Calculated properties

formula	system	theory	remark	result
OH-terminated amorphous SiO2 (4.1 OH nm⁻²)	reaction O-H* + Hf(NMe2)4 → O-Hf(NMe2)3* + HNMe2 (Hf(NMe2)4 = tetrakis(dimethylamido)hafnium) at a full inhibitor layer of 2,2,6,6-tetramethyl-3,5-heptanedione (enol) (bound by Hthd + OH* → C11H19O2* + H2O; 1.4 per nm²), 1.45 nm² supercell, gas pressure 10 Pa	transition-state theory on optB88-vdW//r2SCAN+rVV10	not checked against measurements; from a constrained structure, not a true saddle; one patch of a glass that a learned potential made; the reference layer relaxed to a lower form; the slab has a lower form; with estimated vibrations	Arrhenius activation energy E_a with the adsorbed state as initial state, T = 250 °C 1.19 eV; log10 of the first-order rate constant for reaction of the adsorbed species, in s⁻¹, at 250 °C -1.6; log10 of the rate constant of the reverse reaction in s⁻¹ at 250 °C 4.6; log10 of the reactive sticking probability at 250 °C -10.6
bare Ru(0001)	reaction RuO4 → RuO3* + O* at a full inhibitor layer of CF3COOH (bound by CF3COOH → C2O2F3* + ½ H2; 6.3 per nm²), less one molecule per cell,, 1.57 nm² cell, gas at 10 Pa	transition-state theory on r2SCAN+rVV10	not checked against measurements; from a constrained structure, not a true saddle; the inhibitors move aside, over an unknown barrier; the rate leaves out the wait in a deeper state, so may be far too fast; the top may be a constrained point on the way into the layer; with estimated vibrations	Arrhenius activation energy E_a with the adsorbed state as initial state, T = 250 °C 0.71 eV; base-10 logarithm of the Arrhenius A factor for reaction from the adsorbed precursor state in s⁻¹ at 250 °C 12.1; log10 of the first-order rate constant for reaction of the adsorbed species, in s⁻¹, at 250 °C 5.2; log10 of the rate constant of the reverse reaction in s⁻¹ at 250 °C -38.0; log10 of the reactive sticking probability at 250 °C -8.2
amorphous Si3N4 with 4.3 NH2 and 4.3 NH per nm²	reaction N-H* + hexyne → N-(hexyne·H)* (hexyne = 3-hexyne), 1.16 nm² cell, gas at 10 Pa	transition-state theory on ωB97M-V//r2SCAN+rVV10	r2SCAN+rVV10 missed its lab check on sticking probabilities; its edge-sharing tetrahedra may be unusually reactive; one patch of a glass that a learned potential made; the slab has a lower form	Arrhenius activation energy E_a with the adsorbed state as initial state, T = 250 °C 2.13 eV; log10 of the first-order rate constant for reaction of the adsorbed species, in s⁻¹, at 250 °C -9.5; log10 of the rate constant of the reverse reaction in s⁻¹ at 250 °C -13.3; log10 of the reactive sticking probability at 250 °C -19.5
bare (110) face of tungsten	reaction HfCp(NMe2)3 → C11H22HfN3* + H* (by C-H scission; HfCp(NMe2)3 = (cyclopentadienyl)tris(dimethylamido)hafnium) at a full inhibitor layer of butanal (bound by butanal → C4H7O* + ½ H2; 4.0 per nm²), 1.48 nm² supercell, gas pressure 10 Pa	transition-state theory on optB88-vdW//r2SCAN+rVV10	not checked against measurements; with estimated vibrations	Arrhenius activation energy E_a with the adsorbed state as initial state, T = 250 °C 1.86 eV; log10 of the first-order rate constant for reaction of the adsorbed species, in s⁻¹, at 250 °C -9.8; log10 of the reactive sticking probability at 250 °C -21.8
bare (111) face of copper	reaction [CH2O3S]H* + RuO4 → [CH2O3S]ORuO2(OH)* at a full inhibitor layer of methanesulfonic acid (bound by MeSO3H → CH3SO3* + ½ H2; 5.4 per nm²), 1.48 nm² supercell, gas pressure 10 Pa	transition-state theory on r2SCAN+rVV10	not checked against measurements; an unconfirmed saddle; the adsorbed precursor is ionized, so this holds only at about one per cell; the reference layer relaxed to a lower form; with estimated vibrations	Arrhenius activation energy E_a with the adsorbed state as initial state, T = 250 °C 1.45 eV; base-10 logarithm of the Arrhenius A factor for reaction from the adsorbed precursor state in s⁻¹ at 250 °C 11.6; log10 of the first-order rate constant for reaction of the adsorbed species, in s⁻¹, at 250 °C -2.4
OH-terminated amorphous Al2O3 (7.2 OH nm⁻²)	reaction O-H* + SiH4 → O-SiH3* + H2, 1.11 nm² supercell, gas pressure 10 Pa	transition-state theory on rev-vdW-DF2//r2SCAN+rVV10	this method missed its lab check on sticking probabilities; a higher saddle may lie on the way; an unconfirmed saddle; an upper limit; from a constrained structure, not a true saddle; includes a surface proton's move; one patch of a glass that a learned potential made; other bonds change too; the slab has a lower form	Arrhenius activation energy E_a with the adsorbed state as initial state, T = 250 °C 0.64 eV; log10 of the first-order rate constant for reaction of the adsorbed species, in s⁻¹, at 250 °C 5.4
bare C54 TiSi2(001) surface	reaction MoO2Cl2 → MoO2Cl* + Cl* at a full inhibitor layer of 3-hexyne (bound by hexyne → C6H9* + H*; 2.6 per nm²), less one molecule per cell,, 1.57 nm² supercell, gas pressure 10 Pa	transition-state theory on r2SCAN+rVV10	not checked against measurements; the slab has a lower form; with estimated vibrations	Arrhenius activation energy E_a with the adsorbed state as initial state, T = 400 °C 1.36 eV; base-10 logarithm of the Arrhenius A factor for reaction from the adsorbed precursor state in s⁻¹ at 400 °C 13.2; log10 of the first-order rate constant for reaction of the adsorbed species, in s⁻¹, at 400 °C 3.0; log10 of the rate constant of the reverse reaction in s⁻¹ at 400 °C 11.1; lg(r_f / s⁻¹) per site, reverse reaction excluded, T = 400 °C 3.0
OH-terminated amorphous HfO2 (6.7 OH nm⁻²)	reaction O-H* + HfCl4 → O-HfCl3* + HCl at a full inhibitor layer of hexanethiol (bound by HexSH + OH* → C6H13S* + H2O; 4.2 per nm²), less one molecule per cell,, 1.19 nm² supercell, gas pressure 10 Pa	transition-state theory on ωB97M-V//r2SCAN+rVV10	not checked against measurements; a higher saddle may lie on the way; an unconfirmed saddle; one patch of a glass that a learned potential made; with estimated vibrations	Arrhenius activation energy E_a with the adsorbed state as initial state, T = 250 °C 0.97 eV; log10 of the first-order rate constant for reaction of the adsorbed species, in s⁻¹, at 250 °C 3.8; log10 of the rate constant of the reverse reaction in s⁻¹ at 250 °C 8.6; log10 of the reactive sticking probability at 250 °C 0.0